Computed values

Compound	Space group	System	Method	Remark	Result
zirconium (Zr)	P63/mmc	cobalt impurity atoms dissolved	DFT-r2SCAN	this method missed its lab check; this route is in doubt	Q_int (equilibrium, from the most stable site) 0.36 eV
amorphous InGaZnO4 (cooled at 3 K/ps)	-	In atom (neighbours O at 2.11, 2.12, 2.15, 2.22, 2.24 and 2.42 Å; nearest metal Zn at 2.93 Å; 4.68 Å from the defect) at an O vacancy (charge +1; the missing O was bonded to 1 Ga and 3 Zn; nearest metals Ga at 1.9 Å, Zn at 2.1 Å, Zn at 2.8 Å, Zn at 3.1 Å and Ga at 3.3 Å)	DFT-r2SCAN	a learned potential made the glass; it may ionize in a larger cell; this form is never the stable one in HSE06	local s spin magnetization inside the PAW sphere 0.002 electrons; p-electron spin moment of the atom within its PAW sphere 0.001 electrons; d contribution to the atomic spin moment inside the PAW sphere 0.000 electrons
wurtzite ZnO	P63mc	As on Zn's site, charge +2, spin 1/2, about C3v symmetry, nucleus: Zn with 4 O at 1.96 to 1.99 Å, 5.63 Å from the atom with the most spin, mean of 3 alike	DFT-HSE06	this charge is never the stable one	spin density integrated over the atom's Voronoi cell 0.001 electrons
gas-phase reaction Si(NMe2)3(StBu) → Si(NMe2)3 + StBu	-	-	a collision-limit estimate on PBE0-D3(BJ)	not checked against measurements	upper-limit estimate of log10(k∞ / s⁻¹) at T = 200 °C -19.2; upper-limit estimate of log10(k∞ / s⁻¹) at T = 300 °C -12.1; upper-limit estimate of log10(k∞ / s⁻¹) at T = 400 °C -7.2
amorphous indium gallium zinc oxide with an atomic ratio of In:Ga:Zn = 1:3:2	-	Ga atom (with a share of the trapped electrons; neighbours O at 1.87, 1.90 and 1.91 Å; nearest metal Zn at 2.51 Å; 3.59 Å from the defect) at an O vacancy holding one H (charge -1; as H on metal; the missing O was bonded to 2 In, 1 Ga and 1 Zn; nearest metals In at 2.0 Å, In at 2.2 Å, Ga at 2.2 Å, Zn at 2.3 Å and Ga at 3.5 Å)	DFT-r2SCAN	such values missed their lab check; a learned potential made the glass; metals trap two of the electrons, and in HSE06 such forms are almost never as stable as charge +1	⁷¹Ga quadrupolar coupling constant C_Q 13.0 MHz; asymmetry parameter η of the electric field gradient tensor 0.64
Ge(100)-(2×1) passivated with one Cl per dimer atom (two per dimer)	-	etch step (*Ge)2(*GeCl)GeCl + Cl2(g) → (*Ge)2GeCl2 + *GeCl2 (Cl2 breaking the Ge-Ge dimer bond), 1.28 nm^2 surface supercell	r2SCAN+rVV10	its electronic state is in doubt	Ge-Cl distance at the transition state (a bond that the reaction forms, shorter of two) 3.06 Å; Ge-Cl distance at the transition state (a bond that the reaction forms, longer of two) 3.08 Å; Cl···Cl separation in the transition state, a bond that is broken 2.44 Å; Ge···Ge separation in the transition state, a bond that is broken 2.59 Å; lower limit of the imaginary vibrational frequency at the transition state 219 cm⁻¹
rhodium (Rh)	Fm-3m	Te_Rh	DFT-r2SCAN	-	relaxation volume in a 216-site supercell 6.4 Å³; minimum interatomic distance between the defect atom and Rh 2.73 Å; Bader charge on the Te point-defect atom 0.44 e
surface-bound SiF on the (110) facet of molybdenum	-	cell cross-section 1.12 nm^2	rev-vdW-DF2	at best metastable in rev-vdW-DF2	mean formation energy per adsorbate at 14.3 per nm², referenced to HF(g), SiH4(g) and H2(g) -1.95 eV
free-standing HfO2 slab (parent phase: tetragonal P42/nmc, orientation: (112), cation layers: 8)	-	indexed in a 3.6 × 3.6 × 5.2 Å basis, double-sided NH3 adsorption, 1 per side per 36 Å² cell	r2SCAN+rVV10	not checked against measurements; it may have no barrier to the lower form; sensitive to the arrangement of H; only metastable; the k-mesh can miss a band edge	bulk-referenced electron affinity (average of the two surfaces) 2.25 eV
the transition state for diffusion of F into the Al/Rh-terminated RhAl(110) surface	-	1.3 F atoms/nm², between its most stable site on the surface and that 2.15 to 4.3 Å deep	rev-vdW-DF2	-	perpendicular height of fluorine measured from the outermost atoms of the clean surface -2.90 Å; r(F–nearest Al) 1.85 Å; r(F–nearest Rh) 2.07 Å; F Bader charge -0.96 e
the gas-phase protolysis MoO2Br2 + HN(CH3)2 → MoO2(N(CH3)2)Br + HBr	-	-	ωB97X-D3(BJ)	-	ΔS_rxn at 298 K and 1 bar -17.9 J/(mol K); vibrational zero-point term in ΔrH -13.1 kJ/mol
single O-for-Si substitution 5.0 Å under the mixed Ni–Si termination of NiSi(010)	-	b < a < c setting, O relaxes off-site	r2SCAN+rVV10 on rescaled rev-vdW-DF2 geometries	the same calculation in rev-vdW-DF2 missed its lab check on pure metals	substitution energy of O for Si (O referenced to gas-phase H2O minus H2, Si to solid Si) 3.17 eV
δ-AuSn	P63/mmc	relaxed using the r2SCAN functional	PBEsol + Boltzmann transport with a constant mean free path	the same calculation in r2SCAN missed its lab check	nH(295 K) from the magnitude of the mean Hall coefficient 3.98 ×10²² cm⁻³; Hall mobility μH at 295 K per nanometer of mean free path 1.42 cm² V⁻¹ s⁻¹
wurtzite Al0.75Sc0.25N doped with 2.08% Y on the cation sites	-	zero stress, single Al35Sc12YN48 SQS, lowest-energy unconstrained switching path found, 48 f.u. reversed	r2SCAN+rVV10	-	cell volume per cation at the saddle point 22.96 Å³; c/a ratio at the transition state 1.539; computed bandgap (at the transition state) 3.32 eV
otherwise clean Si0.75Ge0.25(001)-(2×1)	-	reaction Cl* + H* → HCl(g) (recombinative desorption) at neighbouring atoms of two dimers in one row (Si-Cl and Si-H), periodic surface cell, 2.41 nm²	RPBE//r2SCAN+rVV10	not checked against measurements; one random arrangement of the alloy	ΔE_rxn (separated products) 2.09 eV
4-layer stack of InSe in AbbA CaaC AbbA BccB stacking	-	bottom-up stacking notation, uppercase anions	optB86b-vdW	not checked against measurements	vdW gap d_vdW between layers 1 and 2 from the bottom (atomic plane to atomic plane) 3.013 Å; vdW gap d_vdW between layers 2 and 3 from the bottom (atomic plane to atomic plane) 3.008 Å; vdW gap d_vdW between layers 3 and 4 from the bottom (atomic plane to atomic plane) 3.012 Å
amorphous Al2O3 surface with an OH density of 7.2 nm⁻²	-	MoO2Br2 adsorbed on a full inhibitor layer of (dimethylamino)trimethylsilane (bound by SiMe3(NMe2) + H* → SiC3H9* + C2H7N; 2.7 per nm²), less one molecule per cell,, simulation cell cross-section 1.11 nm²	r2SCAN+rVV10	not checked against measurements; one patch of a glass that a learned potential made; the slab has a lower form	molecular ΔE_ads (negative for binding) -1.42 eV
Σ5 (310)[001] symmetric tilt grain boundary in CsCl-type IrAl	-	-	DFT-r2SCAN	-	shortest aluminum-aluminum distance 2.60 Å; closest Al-Ir approach 2.49 Å; shortest iridium-iridium distance 2.58 Å
the gas-phase dissociative ionization e⁻ + AlMe(OSiMe3) → Al(OSiMe3) + CH3⁺ + 2 e⁻	-	-	r2SCAN-D4//ωB97X-D3(BJ)	not checked against measurements	thermochemical reaction threshold ΔE(0 K) 11.65 eV
amorphous indium gallium zinc oxide with an atomic ratio of In:Ga:Zn = 2:1:1	-	O atom (bonded to 4 In; to 3 In without the defect; 2.98 Å from the defect) at an O vacancy holding two H (charge +2; as one H on metal and a hydroxyl; the missing O was bonded to 3 In; nearest metals In at 1.9 Å, In at 2.1 Å, In at 2.3 Å, In at 3.1 Å and Ga at 3.3 Å)	HSE06 on r2SCAN geometries	such values missed their lab check; a learned potential made the glass	C_Q(¹⁷O) 3.71 MHz
organosilicate glass (SiCOH) with two methyl groups to three Si (modelled as Si27C18O45H54)	-	one Xe atom, at one cell's bottleneck, centred 1.8 Å from the nearest atom of the undisturbed glass, closest contact Xe to H 2.89 Å	PBE0-D3(BJ) on r2SCAN+rVV10 geometries	not checked against measurements; the glass is a bond-switching model; the top is approximate, as no saddle converged	bottleneck energy of the easiest permeation path through the glass, relative to the permeant in vacuum 0.39 eV; bottleneck energy of the easiest diffusion path through the glass, relative to the most stable site 0.69 eV
amorphous indium gallium zinc oxide with an atomic ratio of In:Ga:Zn = 1:3:6	-	O atom (bonded to 2 Ga and 1 Zn; 2.44 Å from the defect) at interstitial H (charge -1; as H on metal; nearest metals Ga at 1.7 Å, Zn at 1.8 Å, Ga at 2.2 Å, Ga at 2.6 Å and In at 3.5 Å)	DFT-r2SCAN	not checked against measurements; a learned potential made the glass; usually not the lowest form at this charge; without the cell's charged background, about 0.2 eV higher per unit of positive charge; with the core hole its sign may differ	initial-state oxygen 1s core-electron binding energy minus its mean value in the film without defects -0.48 eV; initial-state ΔBE(O 1s) vs. the same atom without the defect -0.41 eV
alpha-quartz silica	-	V_O-P_Si complex, net magnetization 0 μB (q = +3), 1 μB (q = +2), metastable geometry for q = +3	DFT-r2SCAN	the pair isn't bound at some charges; an unsure charge correction; the carrier changes its orbital on the way; one charge would lose its carrier to a band; such barriers missed their lab check, and real ones can be far lower	classical hole capture barrier at charge +2 from the configuration coordinate diagram 1.08 eV
amorphous In-Zn oxide (In:Zn = 1:2)	-	O atom (bonded to 2 In and 2 Zn at 1.98 to 2.09 Å), defect-free, quenched sample 2	HSE06 on r2SCAN geometries	such values missed their lab check; a learned potential made the glass	C_Q(¹⁷O) 2.15 MHz